Simulation summary

- WNbSi<sub>2</sub>C<sub>4</sub> in P3m1, #156: r2SCAN D(E) averaged from about 0.2 eV below to about 0.2 eV above E<sub>F</sub> 0.325 states/eV per atom
- TiSiC<sub>2</sub> in P3m1, #156: PBEsol hole effective mass (harmonic mean over directions) 0.335 m0, shear modulus (VRH average) 77.91 GPa, VRH Young's modulus 204.2 GPa, C11 345.9 GPa, C12 131.1 GPa
- InTlLi<sub>2</sub>I<sub>4</sub> in P2/m, #10: PBEsol calculated band gap 1.39 eV
- monoclinic cobalt diarsenide, uniaxial strain ε = -1% along [010]: LC-ωPBE calculated lowest direct bandgap 3.906 eV [experiment: unstrained CoAs2 (P21/c): band gap = 0.35 eV (thermal gap, approximate)]
- HfZn<sub>2</sub>SiO<sub>6</sub> in R3, #146: RS-DDH calculated band gap 6.03 eV
- Ga<sub>2</sub>SeS<sub>2</sub> in Cm, #8: optB88-vdW (remark: doubtful: it includes the strain energy of another functional's geometry) formation enthalpy -0.70 eV/atom
- Sn3PbCl8 in Cm: PBEsol speed of sound (longitudinal, polycrystalline) 2.674 km/s, transverse elastic wave velocity in the polycrystal 1.393 km/s, Θ<sub>D</sub> (elastic) 152.4 K
- Ga<sub>3</sub>InPAs<sub>3</sub> in R3m, #160, +3% uniaxial deformation along [1-100], cell otherwise fixed: CHGNet 0.3.0 (machine-learned potential) (remark: without LO-TO splitting) highest optical phonon frequency at Γ 192 cm⁻¹
- Al<sub>6</sub>InN<sub>7</sub> in R3m, #160: PBEsol transverse elastic wave velocity in the polycrystal 5.044 km/s, Θ<sub>D</sub> (elastic) 748.2 K
- ZnPtNbLi in F-43m, #216: LDA bulk modulus 188 GPa
- Al<sub>3</sub>Ru<sub>2</sub> in I4/mmm, #139, sheared by +2.25% between the [100] and [001] axes: PBEsol D(E) averaged from about 0.2 eV below to about 0.2 eV above E<sub>F</sub> 0.280 states/eV per atom, strain energy E<sub>s</sub> 2.588 meV atom⁻¹, stress in shear 2.712 GPa
- NbAu<sub>3</sub>S<sub>3</sub>Te in R3m, #160: PBEsol bulk modulus 40 GPa
- InLu<sub>3</sub>C<sub>2</sub>F<sub>4</sub> in Cm, #8: PBEsol Θ<sub>D</sub> (elastic) 351.7 K
- BaIn2P2 in P63/mmc: HSE06 (remark: doubtful: it includes the strain energy of another functional's geometry) formation enthalpy -0.70 eV/atom
- aluminum orthophosphate (AlPO<sub>4</sub>) in I-4, #82: r2SCAN calculated band gap 6.49 eV [experiment: AlPO4 (phase not stated): optical gap = 8.1 eV]
- CuPtHfSi<sub>2</sub> in I-4m2, #119: AM05 mean atomic volume 14.7 Å^3/atom
- Ga<sub>2</sub>Cu<sub>2</sub>SrBa in P-3m1, #164, at the lattice parameters of BaSrPd<sub>2</sub>Ga<sub>2</sub>: PBEsol phonon resistivity ρ<sub>ph</sub> perpendicular to c at T = 300 K 32.23 μΩ-cm, e-ph resistivity at 300 K (I ∥ c) 71.98 μΩ-cm, electron-phonon coupling constant λ 0.640, 300 K electron mean free path 3.916 nm
- GaFe<sub>2</sub>Y<sub>2</sub> in Immm, #71, at the lattice parameters of Y<sub>2</sub>Ru<sub>2</sub>Ga: PBEsol (remark: without LO-TO splitting) highest optical phonon frequency at Γ 173 cm⁻¹
- GaCuSrN in P4/nmm, #129: PBEsol formation enthalpy -0.45 eV/atom
- HfAgGa2 in P4/mmm: HSE06 softest optical mode frequency at q = 0 (negative if unstable) 86.17 cm⁻¹
- Zn<sub>3</sub>BeTe<sub>4</sub> in P-43m, #215, under biaxial strain of -3% in the (001) plane: HSE06 calculated band gap 2.55 eV
- LaRhGe in P-6m2: r2SCAN D(E) averaged from about 0.2 eV below to about 0.2 eV above E<sub>F</sub> 0.927 states/eV per atom, avg. Fermi velocity v<sub>F</sub> 3.552 10⁵ m/s, direction-averaged Drude plasma frequency 4.330 eV, Drude plasma frequency for light polarized in the basal plane 4.716 eV, free-carrier plasma energy in the c direction 3.431 eV, ρ<sub>0λ</sub> averaged over transport directions 12.09 10⁻¹⁶ Ω m²
- RuMoVTa in P4mm, #99, under biaxial strain of +1% in the (100) plane: r2SCAN+SOC D(E) averaged from about 0.2 eV below to about 0.2 eV above E<sub>F</sub> 0.386 states/eV per atom, avg. Fermi velocity v<sub>F</sub> 3.795 10⁵ m/s, strain energy E<sub>s</sub> 4.802 meV atom⁻¹, average in-plane stress (tensile positive) 4.964 GPa
- P<sub>2</sub>O<sub>2</sub>Se in I4/mmm, #139: r2SCAN crystallographic density D<sub>x</sub> 4.537 g/cc, average nearest-neighbor distance ⟨d<sub>NN</sub>⟩ 2.195 Å, length of lattice vector a 3.435 Å, c lattice constant 10.72 Å, ⟨d<sub>NN</sub>⟩ (P site, 4-fold coordination) 2.012 Å
- MgSnN2 in I-42d, -2% uniaxial strain along [100]: PBEsol on HSE06 bands+SOC one-third of the trace of the electron mobility tensor at 300 K 990.0 cm²/(V s), electron mobility μ<sub>e</sub> in the loading direction at T = 300 K 998.9 cm²/(V s), electron mobility μ<sub>e</sub> at 300 K averaged over directions normal to the stress axis 985.6 cm²/(V s)
- GaIn<sub>4</sub>As<sub>5</sub> in Imm2, #44: HSE06 formation enthalpy -0.37 eV/atom
- Mg2AuIn in Cmmm: r2SCAN D(E) averaged from about 0.2 eV below to about 0.2 eV above E<sub>F</sub> 0.268 states/eV per atom, avg. Fermi velocity v<sub>F</sub> 11.18 10⁵ m/s, direction-averaged Drude plasma frequency 8.190 eV, ρ<sub>0λ</sub> averaged over transport directions 9.732 10⁻¹⁶ Ω m²
- Mg7S3SeTe3 in R3m: PBEsol electron effective mass 0.23 m0
- CdAg in I41/amd: MS1 calculated band gap 0.00 eV [experiment: CdAg (Pm-3m): band gap = 0 eV (metallic, no gap)]
- Nb<sub>3</sub>TiC<sub>2</sub>P<sub>2</sub> in P3m1, #156: r2SCAN softest optical mode frequency at q = 0 (negative if unstable) 130.7 cm⁻¹
- Y6In3PN2 in C2/m, on the lattice of Sc6In3PN2: PET-OMat-S (machine-learned potential) softest optical mode frequency at q = 0 (negative if unstable) 71.60 cm⁻¹
- TiPt6Pd in P4/mmm, +1% biaxial strain in the (001) plane: EAM (force field) mean atomic volume 15.3 Å^3/atom